DFT results

1. Y(HSO4)3·H2O (P-1): r²SCAN shifted to the HSE06 gap onset of direct absorption at 1 per μm 7.91 eV, computed onset above band gap 0.16 eV, onset of direct absorption at 10 per μm 8.35 eV, direct absorption at 589 nm 0.00 per μm, efficiency of an ideal solar cell 0.5 μm thick by direct absorption 0.0 %
2. CuHfF6 (#12): r²SCAN shifted to the HSE06 gap onset of direct absorption at 1 per μm 4.82 eV, computed onset above band gap 0.02 eV, onset of direct absorption at 10 per μm 5.70 eV, direct absorption at 589 nm 0.00 per μm, efficiency of an ideal solar cell 0.5 μm thick by direct absorption 0.0 %
3. Sr3CoScO6 (#167): r²SCAN+U shifted to the HSE06 gap onset of direct absorption at 1 per μm 4.77 eV, computed onset above band gap 0.18 eV, onset of direct absorption at 10 per μm 4.96 eV, direct absorption at 589 nm 0.00 per μm, efficiency of an ideal solar cell 0.5 μm thick by direct absorption 0.0 %
4. ordered Mg0.8Zn0.2O (#12): r²SCAN shifted to the HSE06 gap onset of direct absorption at 1 per μm 5.81 eV, computed onset above band gap 0.41 eV, onset of direct absorption at 10 per μm 6.23 eV, direct absorption at 589 nm 0.00 per μm, efficiency of an ideal solar cell 0.5 μm thick by direct absorption 0.0 %
5. ordered Rb0.25K0.25Na0.5Li3SiO4 (#87): r²SCAN shifted to the HSE06 gap onset of direct absorption at 1 per μm 7.35 eV, computed onset above band gap 0.67 eV, onset of direct absorption at 10 per μm 7.88 eV, direct absorption at 589 nm 0.00 per μm, efficiency of an ideal solar cell 0.5 μm thick by direct absorption 0.0 %
6. diaspore-type scandium oxyhydroxide: r²SCAN shifted to the HSE06 gap onset of direct absorption at 1 per μm 6.84 eV, computed onset above band gap 0.30 eV, onset of direct absorption at 10 per μm 7.10 eV, direct absorption at 589 nm 0.00 per μm, efficiency of an ideal solar cell 0.5 μm thick by direct absorption 0.0 %
7. KNaPb2Cl6 (R3): r²SCAN+rVV10 shifted to the HSE06 gap onset of direct absorption at 1 per μm 4.35 eV, computed onset above band gap 0.10 eV, onset of direct absorption at 10 per μm 4.57 eV, direct absorption at 589 nm 0.00 per μm, efficiency of an ideal solar cell 0.5 μm thick by direct absorption 0.0 %
8. silver tetrachlorogallate (#82): r²SCAN+rVV10 shifted to the HSE06 gap onset of direct absorption at 1 per μm 4.85 eV, computed onset above band gap 0.07 eV, onset of direct absorption at 10 per μm 5.91 eV, direct absorption at 589 nm 0.00 per μm, efficiency of an ideal solar cell 0.5 μm thick by direct absorption 0.0 %
9. Ca6PoSe5 (#12): r²SCAN+rVV10 shifted to the HSE06 gap onset of direct absorption at 1 per μm 3.25 eV, computed onset above band gap 0.63 eV, onset of direct absorption at 10 per μm 3.89 eV, direct absorption at 589 nm 0.00 per μm, efficiency of an ideal solar cell 0.5 μm thick by direct absorption 2.1 %
10. Ca3ZnCoO6 (#15): r²SCAN+U shifted to the HSE06 gap onset of direct absorption at 1 per μm 2.94 eV, computed onset above band gap 0.14 eV, onset of direct absorption at 10 per μm 3.24 eV, direct absorption at 589 nm 0.00 per μm, efficiency of an ideal solar cell 0.5 μm thick by direct absorption 5.1 %
11. Rb3Sc2InS6 (C2/m): r²SCAN+rVV10 shifted to the HSE06 gap onset of direct absorption at 1 per μm 3.21 eV, computed onset above band gap 0.40 eV, onset of direct absorption at 10 per μm 3.35 eV, direct absorption at 589 nm 0.00 per μm, efficiency of an ideal solar cell 0.5 μm thick by direct absorption 2.4 %
12. C10H10Cl6CoN2 (#2): r²SCAN+rVV10 shifted to the HSE06 gap onset of direct absorption at 1 per μm 3.49 eV, computed onset above band gap 0.06 eV, onset of direct absorption at 10 per μm 5.39 eV, direct absorption at 589 nm 0.00 per μm, efficiency of an ideal solar cell 0.5 μm thick by direct absorption 0.8 %